DFT results

With r²SCAN, we obtain for TaHfSi(001) (I4/mmm) (14.5 Å thick film) a surface energy of 2.06 J/m².
Calculations on ZnCd4STe4(11-20) (R3m) (8.9 Å thick film) with PBEsol yield a surface energy of 0.24 J/m².
Calculations on MoTi2HfN4(11-20) (P-3m1) (5.9 Å thick film) with optB88-vdW (remark: doubtful: it includes the strain energy of another functional's geometry) yield a surface energy of 2.32 J/m².
With vdW-DF-cx, we obtain for CuNi(001) (C2/m) (12.7 Å thick film) (remark: doubtful: it includes the strain energy of another functional's geometry) a surface energy of 2.56 J/m².
With PBEsol, we obtain for Zn6HfSc2(10-10) (P6/mmm) (6.4 Å thick film) a surface energy of 1.68 J/m².
With MACE-MPA-0 (machine-learned potential), we obtain for the (001) surface of ScGa2AlO6 (C2/c) (7.7 Å film) a surface energy of 1.27 J/m².
With HSE06, we obtain for Au4GeBi2(010) (P2_1/m) (9.2 Å thick film) (remark: doubtful: it includes the strain energy of another functional's geometry) a surface energy of 0.56 J/m².
With PBEsol, we obtain for CuSrSF(100) (P4/nmm) (9.7 Å thick film) a surface energy of 0.66 J/m².
With PBEsol, we obtain for the (11-20) surface of Ag3Al (R-3m) (5.8 Å film) a surface energy of 1.14 J/m².
Calculations on antifluorite Mg2Si(311) (11.4 Å thick film) with PBEsol yield a surface energy of 1.24 J/m².
With r²SCAN, we obtain for AuPd5Mg4(110) (P4/mmm) (4.5 Å thick film) a surface energy of 1.13 J/m².
With r²SCAN, we obtain for the (100) surface of CaPtPdGa5 (Imm2) (9.8 Å film) a surface energy of 1.00 J/m².
Calculations on AlMn2Si(100) (I4/mmm) (7.5 Å thick film) with r²SCAN yield a surface energy of 1.47 J/m².
With PBEsol, we obtain for Zn2Ag3Mg3(010) (Immm) (11.2 Å thick film) a surface energy of 0.91 J/m².
With LDA, we obtain for Sn2ZnNi4Y(11-20) (R-3m) (10.5 Å thick film) (remark: doubtful: it includes the strain energy of another functional's geometry) a surface energy of 1.75 J/m².
With r²SCAN, we obtain for the (010) surface of In4AsSb3 (C2/m) (10.4 Å film) a surface energy of 0.45 J/m².
With MACE-MPA-0 (machine-learned potential), we obtain for CsCO3(11-20) (R-3c) (11.9 Å thick film) a surface energy of 0.20 J/m².
With HSE12, we obtain for the (11-20) surface of Mg2SeTe (R3m) (6.6 Å film) (remark: doubtful: it includes the strain energy of another functional's geometry) a surface energy of 0.41 J/m².
Calculations on Ge2STe(010) (P2_1/m) (6.0 Å thick film) with SevenNet-l3i5 (machine-learned potential) yield a surface energy of 0.23 J/m².
With r²SCAN, we obtain for GaNiMgSr(11-20) (R3m) (4.2 Å thick film) a surface energy of 0.87 J/m².
With MS0, we obtain for the (100) surface of RuRh8 (I4/mmm) (16.0 Å film) (remark: doubtful: it includes the strain energy of another functional's geometry) a surface energy of 2.80 J/m².
Calculations on AlSc4YN6(100) (C2/m) (14.2 Å thick film) with r²SCAN (remark: doubtful: the cell's symmetry or starting geometry may have kept it from a lower structure) yield a surface energy of 2.88 J/m².
Calculations on Al4PtRu3(11-20) (R-3m) (10.5 Å thick film) with mBEEF (remark: doubtful: it includes the strain energy of another functional's geometry) yield a surface energy of 2.48 J/m².
With HSE06, we obtain for the (10-10) surface of Mg3RhCu2 (P-3m1) (3.8 Å film) (remark: doubtful: it includes the strain energy of another functional's geometry) a surface energy of 1.17 J/m².